Formula; Space group; Theory; Result
La2Ni2Ga3Sn; Cmmm; r2SCAN meta-GGA; electronic density of states at the Fermi level N(EF) 0.58 per eV per atom
La2YGa2; P4/mbm; r2SCAN meta-GGA; "CIE 1976 lightness 74; CIELAB a* 0.00; b* (CIELAB color) -3; C* value in CIELAB color space 3"
Sr2SnS5; P2_12_12; r2SCAN shifted to the HSE06 gap; "index of refraction along a at a wavelength of 589 nm 2.66; refractive index along the b axis at 589 nm 2.72; refractive index along the c axis at 589 nm 2.59"
NbMn3; R-3m; r2SCAN meta-GGA; electronic density of states at the Fermi level N(EF) 0.71 per eV per atom